Simulation summary

Ru2TiSi (space group Fm-3m) | r2SCAN meta-GGA | bulk-to-shear modulus ratio: 1.79 | P-wave velocity VP: 7.30 km/s | vt: 4.13 km/s | Debye velocity: 4.60 km/s | Debye temperature θD: 579 K | κL,min: 1.5 W/m-K
Nb2Co3Zn (space group P63/mmc) | r2SCAN meta-GGA | ε2^inter(3 eV): 18 | ε2^inter(5 eV): 8.2
Ni7Rh2Cu2 (space group No. 2) | r2SCAN meta-GGA | site-resolved magnetic moment (Rh): 0.73 Bohr magnetons | site-resolved magnetic moment (Cu): 0.07 Bohr magnetons
CrFeRuGa (space group No. 44) | r2SCAN meta-GGA | cell volume per atom: 13.3 Å^3/atom
K5AmO5 (space group No. 12) | r2SCAN meta-GGA | calculated band gap: 0.81 eV
Cs2H2P2O7 (space group No. 15) | r2SCAN meta-GGA | single-crystal elastic constant C44: 7.4 GPa | single-crystal elastic constant C55: 10.7 GPa | single-crystal elastic constant C66: 7.5 GPa | single-crystal elastic constant C15: 2.3 GPa | single-crystal elastic constant C25: -5.2 GPa | single-crystal elastic constant C35: 0.3 GPa
Nb5Ga13 (space group No. 65) | r2SCAN meta-GGA | single-crystal elastic constant C44: 103 GPa | single-crystal elastic constant C55: 140 GPa | single-crystal elastic constant C66: 96.2 GPa
Ra2LaNbO6 (space group No. 12) | r2SCAN meta-GGA | n-type DOS effective mass: 1.4 mₑ | NC (300 K): 3.9e+19 per cm³ | ΔE to next CB: 0.73 eV | hole effective mass: 3.3 mₑ | density-of-states mass md* for holes: 9.7 mₑ | effective density of states in the valence band at 300 K: 7.6e+20 per cm³
Cs2RbPu3F12 (space group No. 166) | r2SCAN meta-GGA | cell volume per atom: 24.0 Å^3/atom
SrAg3In3 (space group No. 59) | r2SCAN meta-GGA | CIE L*: 84 | CIE a*: 3 | CIELAB yellow-blue coordinate b*: 0.00 | metric chroma C*ab: 3
SrTi2F11 (space group No. 2) | HSE06 hybrid DFT | calculated minimum direct band gap: 3.51 eV
Sr3Ni2Cu2As4 (space group No. 164) | r2SCAN meta-GGA | average QTAIM charge of Sr: 1.40 e | average QTAIM charge of Ni: 0.06 e | average QTAIM charge of Cu: -0.16 e | average QTAIM charge of As: -1.00 e